At the r2SCAN+U level, MoZrScO<sub>6</sub>(100) in P4<sub>2</sub>nm (terminated by O over 2 O) shows a surface formation energy of 1.15 J/m2. At the r2SCAN level, cuprous oxide(111) in Fd-3m (terminated by half a plane of Cu over O) shows a surface formation energy of 0.63 J/m2. At the r2SCAN level, GaPtO<sub>2</sub>(01-12) in R-3m (terminated by O over PtGa) shows a surface formation energy of 1.17 J/m2. At the r2SCAN level, Ba<sub>3</sub>O<sub>2</sub>S(10-11) in P-3m1 (terminated by half a plane of S over Ba) shows a surface formation energy of 0.47 J/m2. According to r2SCAN+U, MnBa<sub>2</sub>Si<sub>2</sub>O<sub>7</sub>(010) in C2/c (terminated by 2 Ba over 2 O) has a surface formation energy of 0.80 J/m2. At the r2SCAN level, the (210) surface of NH4BPO4F in P213 (ending in half a plane of F over HB2O) shows a surface formation energy of 0.46 J/m2. According to r2SCAN, Cr<sub>5</sub>Se<sub>8</sub>(100) in C2/m (terminated by half a plane of Cr over Se) has a surface formation energy of 0.58 J/m2. At the r2SCAN level, BiAgF<sub>4</sub>(001) in P4/mmm (terminated by half a plane of Ag over 2 F) shows a surface formation energy of 0.53 J/m2.